PBEsol predicts that a film, in (110) orientation, of YAg2In (about 10 Å thick, with Cu for the outermost Ag) has a DOS near E_F (about ±0.2 eV) of 0.544 states/eV per atom.
r2SCAN predicts that Ru substituting for In in wurtzite InAs (P63mc) (5.56% Ru) has an a-axis lattice constant of 4.297 Å, a lattice constant c of 7.049 Å, a mean distance between the dopant and its 4 nearest neighbours of 2.385 Å and a volume change per atom of -1.085 %.